Computed values

amorphous Al<sub>2</sub>O<sub>3</sub> surface at a coverage of 7.2 OH per nm², surface O atom (bonded to 2 Al, and to Ti of the adsorbate; accepting an H bond from O; 2.4 Å below the adsorbate-free surface's top heavy atom) beside intact adsorbed TiCl4, surface coverage 0.90 nm⁻²; r2SCAN ΔSCF on r2SCAN+rVV10 geometries (remark: its lab check passed, but had no case like this; one small patch, and a learned potential made the glass; the surface is metastable, as it has a lower form); O 1s core ionization energy (relative to the vacuum level of the surface with no adsorbate, calibrated using one experimental peak) 536.09 eV; oxygen 1s core-electron binding energy shift (ΔCEBE) from the same level in the substrate 0.06 eV; initial-state contribution to the substrate-referenced oxygen 1s binding-energy shift 0.37 eV; O 1s core-level shift from the substrate line (final-state part only) -0.31 eV
amorphous multicomponent oxide with In, Ga and Zn cations in a mole ratio of 1:1:2, O atom (bonded to 2 In and 1 Ga at 1.89 to 2.11 Å), defect-free, melt-quenched sample 3; LAK on r2SCAN geometries (remark: such values missed their lab check; a learned potential made the glass); ¹⁷O quadrupole coupling C_Q (eQV_zz/h) 5.25 MHz
12.5 cat% Si-doped t-HfO<sub>2</sub> (P42/nmc) with dopants filling, one after another, neighboring cation layers normal to the polar-phase a axis, unstrained Hf<sub>28</sub>Si<sub>4</sub>O<sub>64</sub> supercell; HSE06 on r2SCAN+rVV10 geometries (remark: the same calculation in r2SCAN+rVV10 missed its lab check; the tetragonal cell is distorted, and is tetragonal only on average); relative energy with respect to the ferroelectric Pca2_1 phase -36.8 meV per formula unit
dried amorphous SiO2, with strained, exposed Si and 1.4 free OH per nm², surface Si atom (bonded to 4 O, and to F of the adsorbate; 1.5 Å below the adsorbate-free surface's top heavy atom) beside intact adsorbed HfF4, coverage 0.69 per nm²; r2SCAN on r2SCAN+rVV10 geometries (remark: one small patch, and a learned potential made the glass; the surface is metastable, as it has a lower form; partly dissociated, with a bond stretched by over 18%; at best metastable, as a reacted form is lower); net Bader charge of the silicon atom in the ground state 3.23 e; Bader charge of Si with the core hole (hole charge included) 3.37 e
amorphous ternary oxide containing indium and gallium in a mole ratio of 1 to 1, O atom (neighbours Ga at 1.89 Å (which has 3 O), Ga at 1.93 Å (5 O), Ga at 1.94 Å (4 O); 3.05 Å from the defect) at an O vacancy (charge +1; the missing O was bonded to 3 Ga; nearest metals Ga at 1.8 Å, Ga at 2.5 Å, Ga at 2.7 Å, In at 3.0 Å and Ga at 3.3 Å); LAK on r2SCAN geometries (remark: not checked against measurements; a learned potential made the glass; it may ionize in a larger cell; this form is never the stable one in HSE06); isotropic ¹⁷O hyperfine constant a<sub>iso</sub> -73.6 MHz; smallest-magnitude principal component of the oxygen-17 hyperfine interaction -66.1 MHz; intermediate-magnitude ¹⁷O A-tensor principal component -66.3 MHz; ¹⁷O hyperfine tensor eigenvalue of greatest magnitude -88.5 MHz
t-phase ZrO<sub>2</sub> (space group P42/nmc) with 12.5 cation% In and 12.5 cation% Nb, zero stress, one Zr<sub>24</sub>In<sub>4</sub>Nb<sub>4</sub>O<sub>64</sub> special quasirandom structure (SQS); r2SCAN meta-GGA (remark: the same calculation in r2SCAN+rVV10 missed its lab check); relative energy with respect to the ferroelectric Pca2_1 phase 18.2 meV per formula unit
Si(100)-(2×1), with one H on each dimer atom, C atom (in C5H9O2; bonded to H, O and 2 C) of reacted acetylacetone (enol) (turned into C5H9O2 (with H from the slab, on Si)), coverage 0.85 per nm²; r2SCAN ΔSCF on r2SCAN+rVV10 geometries (remark: other products may be lower); C 1s core ionization energy (relative to the vacuum level of the surface with no adsorbate, calibrated using one experimental peak) 290.96 eV
electron-impact ion-pair formation from gas-phase InH(NH<sub>3</sub>) producing InH⁻ and NH<sub>3</sub>⁺; ωB97M-V//ωB97X-D3(BJ) (remark: not checked against measurements); thermochemical reaction threshold ΔE(0 K) 10.22 eV
zincblende GaAs, substitutional Si impurity at the As site (Si<sub>As</sub>), growth conditions chosen to minimise the dopant's formation energy, chemical potentials of 0 eV (Si) and -0.9 eV (As) referenced to the elements; r2SCAN with HSE06 band edges (remark: not checked against measurements); formation energy (charge -1, Fermi level at VBM) 0.95 eV; energy of defect formation with the Fermi level at the gap centre 0.27 eV
wurtzite GaN co-doped with Zn (16.7% of cation sites) and Hf (16.7% of cation sites), zero stress, one Ga<sub>32</sub>Zn<sub>8</sub>Hf<sub>8</sub>N<sub>48</sub> special quasirandom structure (SQS); r2SCAN meta-GGA (remark: not checked against measurements); unit-cell edge length a 3.266 Å; lattice constant c 5.228 Å
monoclinic Ga<sub>2</sub>O<sub>3</sub>, substitutional Hg impurity at the Ga site (Hg<sub>Ga</sub>), Ga site with 6 O ligands, mean bond length 2.00 Å, net spin moment 2 μB when the charge is +1 and 1 μB when it is 0; DD-r2SCAN (remark: such values missed their lab check); vertical emission energy for recombination of a conduction band electron with the defect in charge state +1 2.92 eV; E<sub>abs</sub> for electron photoemission to the conduction band from q = 0 (vertical) 4.68 eV
cubic Y<sub>2</sub>O<sub>3</sub>, P interstitial (P<sub>i</sub>); HSE06 hybrid DFT (remark: a lower state may be missing; an unsure finite-size correction; the host's gap may be too narrow; this method missed its lab check); (5+/3+) charge transition level above the VBM 2.29 eV; (5+/3+) charge transition level below the CBM 3.37 eV
amorphous In-Ga-Zn oxide (In:Ga:Zn = 5:1:3), Zn atom (neighbours O at 1.91, 1.97, 2.01 and 2.07 Å; nearest metal Zn at 3.07 Å), defect-free, quenched sample 4; LAK ΔSCF on r2SCAN geometries (remark: not checked against measurements; a learned potential made the glass); ΔE<sub>B</sub>(Zn 2p) with respect to the pristine-film Zn average -0.26 eV
bond scission in a free SiH<sub>2</sub>(NH<sub>2</sub>) molecule to form SiH<sub>2</sub> and NH<sub>2</sub>; ωB97M-V//ωB97X-D3(BJ) (remark: not checked against measurements); dissociation energy at 0 K 3.35 eV
a shorted capacitor of tetragonal (P4mm) BaTiO3 (001) between RuO2-ended SrRuO3(001) electrodes, 21 cation planes thick, ending in BaO, cubic perovskite SrRuO3 strained to fit the film, abrupt single-domain model; PBEsol on r2SCAN+rVV10 geometries (remark: the same calculation in HSE06 missed its lab check; sensitive to spin; a band edge is near the Fermi level in r2SCAN+rVV10, so carriers may spill into the film); electron injection barrier at the electrode from which the polarization points away 0.82 eV; electron barrier height for polarization directed toward the interface 0.05 eV; Schottky barrier for holes Φ<sub>Bp</sub> (P away from the contact) 0.99 eV; hole Schottky barrier height with polarization pointing toward the interface 1.76 eV
180° domain wall of (100) orientation in HfO<sub>2</sub> in its polar orthorhombic Pca2_1 structure, tetragonal pattern retained, polar layers in registry, ε<sub>a</sub> = 0% and ε<sub>b</sub> = +1.5% normal to the polar axis; DFT (PBEsol) (remark: not checked against measurements); domain wall energy 208.9 mJ/m²; energy barrier for collective wall migration by one step (O remains in its cation tetrahedron) 123.2 mJ/m²; polarization discontinuity across the wall, O retained in its cation tetrahedron 104.4 μC cm⁻²
amorphous ternary oxide containing indium and gallium in a mole ratio of 1 to 5, O atom (of a hydroxyl; neighbours Ga at 1.98 Å (which has 5 O), Ga at 2.24 Å (5 O), In at 2.27 Å (6 O); H at 0.973 Å; 0.97 Å from the defect) at interstitial H (charge -1; as a hydroxyl; nearest metals Ga at 2.5 Å, In at 2.5 Å, Ga at 2.5 Å, Ga at 2.8 Å and In at 2.9 Å); HSE06 ΔSCF on r2SCAN geometries (remark: a learned potential made the glass; metals trap two of the electrons, and in HSE06 such forms are almost never as stable as charge +1; without the cell's charged background, about 0.2 eV higher per unit of positive charge); ΔE<sub>B</sub>(O 1s) with respect to the pristine-film O average 1.32 eV
As-for-S substitution in a freestanding 1T-phase ZrS<sub>2</sub> monolayer; rev-vdW-DF2 (remark: a lower bound, as the guest's own compounds aren't counted; not checked against measurements); E<sub>f</sub>(q = 0), Zr-rich, μ_As = μ(solid As) 0.54 eV; E<sub>f</sub>(q = 0), S-rich, μ_As = μ(solid As) 2.89 eV
Ru (P6<sub>3</sub>/mmc), substitutional Ca (Ca<sub>Ru</sub>); r2SCAN + defect scattering theory; orientationally averaged specific residual resistivity (dilute limit) 7.38 μΩ cm per at.%; dρ_0,a/dc (c → 0) 7.98 μΩ cm per at.%; residual resistivity increase per at.% of defects along [001], dilute limit 6.17 μΩ cm per at.%
reaction SiI2N(C(CH3)(NCH3))(CH3)* → SiIN(C(CH3)(NCH3))(CH3)* + I* on Sc/Si-terminated ScSi(010) (axes c < a < b); harmonic transition-state theory on rev-vdW-DF2 (remark: this method missed its lab check on barriers; the program warned about an electronic state; the saddle is mainly another motion than the bond's breaking); log10 k<sub>fwd</sub> (s⁻¹) at 200 °C 12.0; log10 k<sub>fwd</sub> (s⁻¹) at 300 °C 12.1; log10 k<sub>fwd</sub> (s⁻¹) at 400 °C 12.2; log10 of the reverse rate coefficient in s⁻¹ per surface site at 300 °C, for unit coverages of the reacting species -3.9
Si–Ge oxidation reaction between HO<sub>2</sub>⁻ and the SiH<sub>2</sub>F–GeH<sub>3</sub> molecular cluster model of SiGe in aqueous solution, reactants plus 3 explicit H2O, etchant conc. 1 M, multistep oxidative route; r2SCAN-D4/SMD//B3LYP-D4 (remark: this method missed its lab check; no saddle was found, so a constrained structure stands in for it; in ωB97M-V/SMD it lies below a neighboring minimum, so is no barrier from that side); ΔG of TS1 for Si-O bond formation at 25 °C with respect to the separate reactants 15.4 kJ mol⁻¹
adlayer of Cp on Al-terminated θ-CuAl2(001), surface cell area 1.46 nm²; rev-vdW-DF2 (remark: the surface itself rearranges); work function Φ at 4.8 nm⁻² 4.40 eV; Δq<sub>Bader</sub> per adsorbate (mean, negative for electron gain) at 4.8 nm⁻² -0.87 e; work function Φ at 5.5 nm⁻² 4.15 eV; Δq<sub>Bader</sub> per adsorbate (mean, negative for electron gain) at 5.5 nm⁻² -0.97 e
CH<sub>2</sub>NC* + O* -> CHNC* + OH* on Ni (111); r2SCAN+rVV10//rev-vdW-DF2 (remark: the same calculation in rev-vdW-DF2 missed its lab check); energy barrier measured from the isolated adsorbed reactants 1.25 eV
Pt2CuIn (P4/mmm), r2SCAN structure; LAK + Boltzmann transport with a constant mean free path (remark: the same calculation in r2SCAN missed its lab check); apparent charge-carrier density from the modulus of the mean Hall constant at 295 K 1.76 ×10²² cm⁻³; Hall mobility μ<sub>H</sub> at 295 K per nanometer of mean free path 2.39 cm²/Vs